First-principles data

Formula	Functional	Remark	Radius of the largest interstitial hole, to the nearest nucleus [Å]
Σ35 (513)[11-2] symmetric tilt grain boundary in diamond-cubic Ge	DFT (r2SCAN)	-	2.84
Σ3 (110)/(114)[1-10] asymmetric tilt grain boundary in L12 Al3Sc	DFT (r2SCAN)	a lower structure may exist	2.19
the Σ13 (31-40)[0001] symmetric tilt grain boundary in AlB2-type TiB2	DFT (r2SCAN)	-	1.78
Σ3 (22-1)/(001) [1-10] asymmetric tilt GB in bcc Ta	DFT (r2SCAN)	-	2.04
Σ75 (7-51)[11-2] symmetric tilt grain boundary in fcc Au	DFT (r2SCAN)	a lower structure may exist; may depend on the cell's size; the boundary is a wide layer	2.04
Σ61 (954)[-111] symmetric tilt grain boundary in bcc Mo	DFT (r2SCAN)	-	2.03
asymmetric 52.2° grain boundary (3 -4 0)/(2 -11 10) (Σ75) in fcc Al	DFT (r2SCAN)	-	2.25
the (101)[010] symmetric tilt grain boundary in rutile SnO2	DFT (r2SCAN)	-	2.07